DFT results

[rev-vdW-DF2] solid C9H21O3Sb (SMILES CC(C)[O][Sb]([O]C(C)C)[O]C(C)C), orthorhombic molecular crystal in Pbca with 8 formula units in the unit cell: average Sb–O bond length = 2.013 Å, intermolecular d_min(Sb···O) = 2.59 Å, closest approach of antimony atoms in different molecules = 3.79 Å, intermolecular d_min(Sb···C) = 3.60 Å